Calculated properties

Formula	Space group	System	Method	Remark	E_surf [J/m2]
NbO2	P21/c	(11-1) surface	r2SCAN	-	1.09
PdBi2	Pnnm, #58	(1 1 0) facet	r2SCAN	-	0.55
Cu3SeI2	Imm2, #44	(0 1 1) facet	r2SCAN	-	0.21
KNiGa4Ge2	P4/mmm, #123	(1 0 2) facet, without spin polarization	r2SCAN	perhaps lowered by a distortion	0.48
NaBa3Cu5Ag	P21/m	(001) surface	r2SCAN	-	0.27
Sr2MnCu2N	Cmmm, #65	(1 5 0) facet	r2SCAN	-	0.79
PtP4F12	I-43m	(310) surface	r2SCAN+rVV10	-	0.12
In3AlAs4	P-43m, #215	(2 1 0) facet	r2SCAN+rVV10	-	0.90
W35C37	P3m1	(01-11) surface	r2SCAN	-	3.62
InBH4	P42/nmc, #137	(1 1 0) facet	r2SCAN	perhaps lowered by a distortion	0.04
Cu7NiO4	R-3m, #166	(10-14) facet	r2SCAN	may be polar	0.99
Ca2Al6O11	Pnnm, #58	(1 0 0) facet	r2SCAN	-	1.53
Sc4ZrN4	C2/m	(001) surface	r2SCAN	-	1.79
Cu27Se16	P2, #3	(1 0 0) facet	r2SCAN	-	0.36
CsTeO3F	P21/c, #14	(1 0 2) facet	r2SCAN+rVV10	-	0.26
sodium bichromate	P-1, #2	(1 0 1) facet, without spin polarization	r2SCAN	-	0.19
CuHgBeAlTe4	P2221, #17	(2 1 0) facet	r2SCAN+rVV10	-	0.44
Hf3N	P6322, #182	(20-21) facet	r2SCAN	-	2.41
Fe6CoGe	P4/mmm, #123	(1 0 0) facet	r2SCAN	-	2.18
KSc2AsS2	P-3m1	(01-14) surface	r2SCAN+rVV10	-	0.62
Fe8Ga	C2/m, #12	(1 1 0) facet	r2SCAN	-	2.43
Mg4CdV3F16	Imm2, #44	(0 1 0) facet	r2SCAN+U	-	0.71
Ca7Mg16PtF48	Cm	(100) surface	r2SCAN	may be polar	0.71
MgTaCoOs	F-43m, #216	(2 2 1) facet	r2SCAN	-	2.57
BiHf4Zr3O16	P1	(112) surface	r2SCAN	-	1.10
RuOs3P8	P2/m, #10	(1 0 1) facet	r2SCAN	-	2.07
MoReB2	I41md, #109	(1 1 2) facet	r2SCAN	-	1.79
LiMgMnIn12Ga2As16	Fmm2, #42	(0 1 0) facet	r2SCAN+rVV10	-	0.71
Sr4Bi3	I-43d, #220	(1 0 0) facet	r2SCAN+rVV10	-	0.60
YFe3Si2	P6/mmm, #191	(11-20) facet	r2SCAN	-	2.07
ScW3N6	P63/mcm, #193	(10-12) facet	r2SCAN	-	1.22
V2TcFe	Fm-3m, #225	(3 3 1) facet	r2SCAN	-	2.87